DFT results

According to rev-vdW-DF2, Cl atom transfer from adsorbed Al(CH<sub>3</sub>)Cl<sub>2</sub> to the Al-terminated RuAl(100) surface, leaving Al(CH<sub>3</sub>)Cl* (remark: this method puts whole depositions too far uphill) has a ΔE of reaction with adsorbates at infinite separation of 0.48 eV. At the RPBE//rev-vdW-DF2 level, atomic Br adsorbed on Si-terminated C54-TiSi2(111) (remark: the same calculation in rev-vdW-DF2 missed its lab check) shows an E<sub>ads</sub> (negative if bound) of -2.41 eV and a reaction energy of formation from gaseous HBr and gaseous H<sub>2</sub> of -0.82 eV. At the PBEsol ΔSCF on r²SCAN+rVV10 geometries level, a surface Al atom (bonded to 3 O, and to F of the adsorbate; 0.2 Å above the adsorbate-free surface's top heavy atom) beside intact adsorbed hexafluorobutadiene on pristine (0001) facet of α-phase Al<sub>2</sub>O<sub>3</sub> (surface coverage 0.73 nm⁻²) (remark: its lab check passed, but had no case like this; its calibration, in a metal, may not carry over) shows an E<sub>B</sub>(Al 2p3/2) (adsorbate-free surface E<sub>vac</sub> = 0, calibrated to one experimental line) of 78.88 eV. According to transition-state theory on r²SCAN+rVV10, the reaction MoO2Cl2 → MoO2Cl* + Cl* at a full inhibitor layer of butylphosphonic acid (bound by BuPO3H2 + OH* → PC4H10O3* + H2O; 3.3 per nm²) on amorphous HfO<sub>2</sub> surface bearing 6.7 OH groups per nm² (cell footprint 1.19 nm², gas pressure set to 10 Pa) (remark: not checked against measurements; an unconfirmed saddle; one patch of a glass that a learned potential made; with estimated vibrations) has a log10 of the pre-exponential factor for the reaction from the adsorbed state in s⁻¹ at 400 °C of 13.1 and a log10 of the surface reaction rate constant relative to the adsorbed state, k in s⁻¹, T = 400 °C of 7.9. According to r²SCAN ΔSCF, a H interstitial defect next to a H interstitial defect in 2H-MoS<sub>2</sub> (2H polytype, at the measured lattice, charge 0, atom: S with 3 Mo at 2.38 to 2.40 Å, 2.2 Å from the defect) (remark: such values missed their lab check, which had only other elements) has a S 2p core-level shift relative to the perfect crystal of 0.07 eV, an initial-state contribution to the S 2p core-level shift relative to the perfect crystal of 0.05 eV and a screening contribution to the S 2p binding-energy shift with respect to the pristine crystal of 0.02 eV. According to DFT (r2SCAN), Zn incorporated on the Ni sublattice in B2 AlNi (No. 221) (remark: not checked against measurements) has a relaxation volume ΔV<sub>rel</sub> of 4.7 Å3, a slope of the defect formation energy versus biaxial strain in the (001) plane (tensile positive) of -38 meV/% and a strain derivative of the defect formation energy under uniaxial tension along [100] of -11 meV/%. According to PBE0-D3(BJ)//ωB97X-D3(BJ), the gas-phase dissociation SiCl(OEt) → SiCl + OEt (remark: not checked against measurements; a structure keeps a stray imaginary mode) has a bond dissociation energy at 0 K of 4.54 eV. According to transition-state theory on HSE06-D3(BJ)//r²SCAN+rVV10, the reaction F* + HfCp(NMe2)3 → NMe2* + Hf(C5H5)F(NMe2)2 (HfCp(NMe2)3 = (cyclopentadienyl)tris(dimethylamido)hafnium) on a-SiO<sub>2</sub> with 4.1 F/nm² (cell footprint 1.45 nm², gas pressure set to 10 Pa) (remark: r2SCAN+rVV10 missed its lab check on sticking probabilities; a higher saddle may lie on the way; a lower path may exist; one patch of a glass that a learned potential made; the slab has a lower form) has a lg(k<sub>rev</sub>/s⁻¹), T = 250 °C of 5.6 and a log10 of the reaction probability per impingement at T = 250 °C of -1.1. According to hybrid DFT (HSE06), a regular Si-Si bond with added H near the interface of nitrided SiO2 on Si(001) (distance from interface 1 into the Si: 1.2 Å) (remark: one site in one model; the defect moves or rebonds away from this site; not checked against measurements) has a hydrogen binding energy (positive when bound, relative to the free atom) for a charge-conserving reaction at q = 0 of 1.44 eV. According to hybrid DFT (HSE06), Au incorporated on the Si sublattice in β-N<sub>4</sub>Si<sub>3</sub> (net magnetization 0 μB (q = -1), 1 μB (q = -2), metastable geometry for q = -2) (remark: the spin is unsure) has a (−1/−2) thermodynamic transition level above the valence band edge of 2.46 eV and a (−1/−2) thermodynamic transition level below the conduction band edge of 3.31 eV. According to scalar-relativistic Hartree-Fock, the V–Kr pair (neutral atoms, isolated) (most stable electronic state found within the spin-unrestricted approach) (remark: unlike r2SCAN's) has a N↑ − N↓ at 1.8 Å separation of 3, a N↑ − N↓ at 2.8 Å separation of 3 and a N↑ − N↓ at 3 Å separation of 3. According to ωB97M-V/SMD//B3LYP-D4, the second transition state in the aqueous cleavage of the Si-H bond of Si(SiH3)3-H (a cluster model of silicon) by F⁻ with NH4⁺ (3 further explicit waters, etchant at 1 mol/L, its parts already together, associative path; at this point: Si-H breaks and H transfer) has a WBI(Si–H_leaving) of 0.22, a charge of the central Si in Knizia's intrinsic atomic orbital scheme of 0.42 e and a net atomic charge of the leaving H from IAO population analysis of -0.23 e.